DFT results

Q: What does harmonic transition-state theory on RPBE//rev-vdW-DF2 give for the reaction Ru(cymene)(chd)* + O* → Ru(chd)* + cyclo[C(CH(CH3)2)CH(O)CHC(CH3)CHCH]* on Ru(0001) (chd: 1,3-cyclohexadiene, cymene: p-cymene) (remark: only an estimate, as no saddle converged)?
A: The common logarithm of the rate constant of the forward reaction in s⁻¹ per site, at 200 °C and unit coverages is -0.1, the common logarithm of the rate constant of the forward reaction in s⁻¹ per site, at 300 °C and unit coverages is 2.1, the common logarithm of the rate constant of the forward reaction in s⁻¹ per site, at 400 °C and unit coverages is 3.6 and the log10 of the reverse rate constant in s⁻¹ at 300 °C, per site at unit coverages is -5.0.

Q: What does harmonic transition-state theory on optB88-vdW//rev-vdW-DF2 give for *Mo(CH3)Br3 + *H → *MoBr3 + *CH4 on Mo(110) (remark: the same calculation in rev-vdW-DF2 missed its lab check on barriers; the path may rise further; only an estimate, as no saddle converged; a reactant or product has no intact minimum)?
A: The common logarithm of the rate constant of the forward reaction in s⁻¹ per site, at 200 °C and unit coverages is 2.4, the common logarithm of the rate constant of the forward reaction in s⁻¹ per site, at 300 °C and unit coverages is 4.4 and the common logarithm of the rate constant of the forward reaction in s⁻¹ per site, at 400 °C and unit coverages is 5.9.